First-principles data

Within transition-state theory on HSE06-D3(BJ)//r2SCAN+rVV10, the reaction Hf(NMe2)4 → HfC8H24N4(H)* (in which the surface's O-H bond parts, with what it took from the surface in brackets; Hf(NMe2)4 = tetrakis(dimethylamido)hafnium) at a full inhibitor layer of 1-hexyne (bound by BuCCH + OH* → C6H9* + H2O; 5.0 per nm²), less one molecule per cell, on amorphous HfO₂ with 6.7 OH/nm² (1.19 nm² cell, gas at 10 Pa) (remark: not checked against measurements; from a constrained structure, not a true saddle; one patch of a glass that a learned potential made; the product can fall back, so it assumes a further step that takes 1 s; the top may be a constrained point on the way into the layer; with estimated vibrations) is found to have a log10 of the net rate per site in s⁻¹ at 150 °C, for this reaction in the absence of competing ones of -14.0, a log10 of the net rate per site in s⁻¹ at 250 °C, for this reaction in the absence of competing ones of -15.3 and a log10 of the net rate per site in s⁻¹ at 350 °C, for this reaction in the absence of competing ones of -16.2.
The reaction [C6H6N]* + TaCl5 → Cl* + [C6H6N]TaCl4* at a full inhibitor layer of aniline (bound by aniline → C6H6N* + ½ H2; 2.7 per nm²) on bare W(110) (1.48 nm² cell) was studied in optB88-vdW//r2SCAN+rVV10 (remark: not checked against measurements; an unconfirmed saddle), where its transition-state energy relative to the separated reactants equals -0.97 eV and its activation energy Ea referenced to the adsorbed state equals 0.27 eV.
Tricarbonyl(trimethylenemethane)ruthenium adsorbed on a full inhibitor layer of acetone (bound by acetone → C3H5O* + ½ H2; 3.4 per nm²) on bare TiN(100) surface (1.78 nm² cell) was studied in transition-state theory on r2SCAN+rVV10 (remark: not checked against measurements; its electronic state is in doubt; with estimated vibrations), where its log10 of the rate coefficient for molecular desorption in s⁻¹ at 150 °C equals 12.2.
Within transition-state theory on ωB97M-V//r2SCAN+rVV10, the reaction Mo(CO)6 → Mo(CO)5* + CO on (101) surface of α-cristobalite SiO₂ with 4.9 single Si-OH groups per nm² (1.63 nm² cell, gas at 10 Pa) (remark: r2SCAN+rVV10 missed its lab check on sticking probabilities) is found to have a log10 of the net rate per site in s⁻¹ at 150 °C, for this reaction in the absence of competing ones of -9.5, a log10 of the net rate per site in s⁻¹ at 250 °C, for this reaction in the absence of competing ones of -7.7, a log10 of the net rate per site in s⁻¹ at 350 °C, for this reaction in the absence of competing ones of -6.4 and a log10 of the net rate per site in s⁻¹ at 450 °C, for this reaction in the absence of competing ones of -5.4.
HfCl4 adsorbed on a full inhibitor layer of 1-octanethiol (bound by OctSH → C8H17S* + ½ H2; 5.7 per nm²) on bare ruthenium(0001) (1.57 nm² cell) was studied in optB88-vdW//r2SCAN+rVV10 (remark: not checked against measurements), where its molecular ΔE_ads (negative for binding) equals -0.41 eV.
Within r2SCAN+rVV10, the reaction HfCl4 → HfCl3* + Cl* at a full inhibitor layer of CF3C2H4SH (bound by CF3C2H4SH → C3H4SF3* + ½ H2; 6.1 per nm²), less one molecule per cell, on bare copper(111) (1.48 nm² cell) (remark: the inhibitors move aside, over an unknown barrier; the reference layer relaxed to a lower form) is found to have a reacting Hf–Cl bond distance at the saddle point of 3.58 Å and a reacting Cl–Cu bond distance at the saddle point of 2.27 Å.
H2 adsorbed on amorphous Al2O3 with 7.2 OH per nm², carrying the product of O-H* + MoO2Br2 → O-MoO2Br* + HBr (1.11 nm² cell) was studied in HSE06-D3(BJ)//r2SCAN+rVV10 (remark: not checked against measurements; one patch of a glass that a learned potential made; the slab has a lower form), where its molecular ΔE_ads (negative for binding) equals -0.13 eV.
Within transition-state theory on r2SCAN+rVV10, the reaction O-H* + Ru(EtCp)(dmpd) → O-Ru(dmpd)* + EtCpH (Ru(EtCp)(dmpd) = (2,4-dimethylpentadienyl)(ethylcyclopentadienyl)ruthenium) on β-Si3N4(0001) with 6.0 OH and 6.0 NH per nm² (1.50 nm² cell, gas at 10 Pa) (remark: this method missed its lab check on sticking probabilities; the slab has a lower form) is found to have a log10 of the net rate per site in s⁻¹ at 150 °C, for this reaction in the absence of competing ones of -13.6, a log10 of the net rate per site in s⁻¹ at 250 °C, for this reaction in the absence of competing ones of -10.1, a log10 of the net rate per site in s⁻¹ at 350 °C, for this reaction in the absence of competing ones of -7.9 and a log10 of the net rate per site in s⁻¹ at 450 °C, for this reaction in the absence of competing ones of -6.8.
Within optB88-vdW//r2SCAN+rVV10, an inhibitor layer of benzenethiol (bound by PhSH → C6H5S* + ½ H2) on bare molybdenum(110) (1.54 nm² cell) (remark: r2SCAN+rVV10 missed its lab check on layers' densities and losses) is found to have a reaction energy per newly adsorbed molecule as the surface density rises from 0 to 0.7 molecules/nm² of -4.33 eV.